Formula, Case, Functional, Remark, Segregation energy from a substitutional site in bulk Ru (negative if bound) (most stable site) [eV]
Cr-decorated (21-31) twin boundary in hcp Ru, area per solute atom of 0.93 nm², PBEsol, the same calculation in r2SCAN missed its lab check, -0.41